Calculated properties

r2SCAN predicts that an O atom (bonded to 2 In and 1 Ga; 3.12 Å from the defect) at an O vacancy holding one H (charge +1; as H on metal; the missing O was bonded to 2 In and 1 Ga; nearest metals Ga at 1.8 Å, In at 2.3 Å, In at 2.7 Å, Zn at 3.2 Å and In at 3.5 Å) in a-InGaZnO4 (low density, 4.75 g/cc) (remark: not checked against measurements; a learned potential made the glass; without the cell's charged background, about 0.2 eV higher per unit of positive charge; with the core hole its sign may differ) has an O 1s binding energy shift in the initial-state approximation, relative to the O mean in the pristine film of 0.77 eV and an O 1s binding energy shift without final-state effects, relative to the same atom in the absence of the defect of 0.33 eV. r2SCAN predicts that an O atom (bonded to 3 In; 2.89 Å from the defect) at interstitial H (charge +1; as a hydroxyl; nearest metals Zn at 2.4 Å, In at 2.4 Å, In at 2.7 Å, In at 2.8 Å and In at 3.0 Å) in non-crystalline In–Ga–Zn oxide with [In]:[Ga]:[Zn] = 4:2:3 (remark: not checked against measurements; a learned potential made the glass; without the cell's charged background, about 0.2 eV higher per unit of positive charge; with the core hole its sign may differ) has an O 1s binding energy shift in the initial-state approximation, relative to the O mean in the pristine film of -0.30 eV and an O 1s binding energy shift without final-state effects, relative to the same atom in the absence of the defect of 0.18 eV. r2SCAN gives an O atom (bonded to 3 Ga; 2.72 Å from the defect) at an O vacancy (charge 0; the missing O was bonded to 3 Ga; nearest metals Ga at 1.4 Å, Ga at 1.5 Å, Ga at 2.1 Å, Ga at 3.2 Å and Ga at 3.3 Å) in Ga-Zn-O in the amorphous phase (Ga:Zn at. ratio 5:1) (remark: not checked against measurements; a learned potential made the glass; with the core hole its sign may differ) an O 1s binding energy shift in the initial-state approximation, relative to the O mean in the pristine film of 0.39 eV and an O 1s binding energy shift without final-state effects, relative to the same atom in the absence of the defect of 0.38 eV. r2SCAN gives an O atom (bonded to 4 In; 3.71 Å from the defect) at an O vacancy holding one H (charge +1; as H on metal; the missing O was bonded to 3 In and 1 Ga; nearest metals Ga at 1.7 Å, In at 2.2 Å, In at 2.5 Å, Ga at 3.3 Å and In at 3.4 Å) in In-Ga-O in the amorphous phase (In:Ga at. ratio 3:1) (remark: not checked against measurements; a learned potential made the glass; without the cell's charged background, about 0.2 eV higher per unit of positive charge; with the core hole its sign may differ) an O 1s binding energy shift in the initial-state approximation, relative to the O mean in the pristine film of -0.16 eV and an O 1s binding energy shift without final-state effects, relative to the same atom in the absence of the defect of 0.15 eV. r2SCAN predicts that an O atom (neighbours Zn at 1.91 Å (which has 3 O), Zn at 1.96 Å (5 O), In at 2.08 Å (4 O); 2.77 Å from the defect) at an O vacancy (charge 0; the missing O was bonded to 1 In, 1 Ga and 2 Zn; nearest metals Ga at 1.7 Å, Zn at 1.7 Å, Zn at 1.9 Å, In at 2.8 Å and Ga at 3.5 Å) in non-crystalline In–Ga–Zn oxide with [In]:[Ga]:[Zn] = 1:3:6 (remark: not checked against measurements; a learned potential made the glass; with the core hole its sign may differ) has an O 1s binding energy shift in the initial-state approximation, relative to the O mean in the pristine film of -0.42 eV and an O 1s binding energy shift without final-state effects, relative to the same atom in the absence of the defect of 0.26 eV. r2SCAN predicts that an O atom (bonded to 1 In, 1 Ga and 1 Zn; 3.71 Å from the defect) at interstitial H (charge -1; as a hydroxyl; nearest metals Ga at 2.4 Å, Ga at 2.5 Å, In at 2.6 Å, Zn at 3.0 Å and In at 3.1 Å) in non-crystalline In–Ga–Zn oxide with [In]:[Ga]:[Zn] = 5:1:3 (remark: not checked against measurements; a learned potential made the glass; it may ionize in a larger cell; metals trap two of the electrons, and in HSE06 such forms are almost never as stable as charge +1; includes a lasting rearrangement of the glass; without the cell's charged background, about 0.2 eV higher per unit of positive charge; with the core hole its sign may differ) has an O 1s binding energy shift in the initial-state approximation, relative to the O mean in the pristine film of -0.27 eV and an O 1s binding energy shift without final-state effects, relative to the same atom in the absence of the defect of -0.12 eV. r2SCAN gives an O atom (of a hydroxyl; neighbours Zn at 2.09 Å (which has 5 O), In at 2.13 Å (6 O); H at 0.978 Å; 0.98 Å from the defect) at interstitial H (charge -1; as a hydroxyl; nearest metals In at 2.5 Å, In at 2.6 Å, Zn at 2.6 Å, Zn at 2.7 Å and In at 2.9 Å) in non-crystalline In–Ga–Zn oxide with [In]:[Ga]:[Zn] = 5:1:6 (remark: not checked against measurements; a learned potential made the glass; it may ionize in a larger cell; metals trap two of the electrons, and in HSE06 such forms are almost never as stable as charge +1; includes a lasting rearrangement of the glass; without the cell's charged background, about 0.2 eV higher per unit of positive charge; with the core hole its sign may differ) an O 1s binding energy shift in the initial-state approximation, relative to the O mean in the pristine film of -0.26 eV and an O 1s binding energy shift without final-state effects, relative to the same atom in the absence of the defect of -0.06 eV. r2SCAN gives an O atom (bonded to 4 Zn; 3.72 Å from the defect) at an O vacancy holding one H (charge -1; as H on metal; the missing O was bonded to 1 Ga and 3 Zn; nearest metals Zn at 1.5 Å, Zn at 1.6 Å, Zn at 1.8 Å, Zn at 2.0 Å and Zn at 3.3 Å) in Ga-Zn-O in the amorphous phase (Ga:Zn at. ratio 1:2) (remark: not checked against measurements; a learned potential made the glass; metals trap two of the electrons, and in HSE06 such forms are almost never as stable as charge +1; without the cell's charged background, about 0.2 eV higher per unit of positive charge; with the core hole its sign may differ) an O 1s binding energy shift in the initial-state approximation, relative to the O mean in the pristine film of 0.13 eV and an O 1s binding energy shift without final-state effects, relative to the same atom in the absence of the defect of -0.06 eV.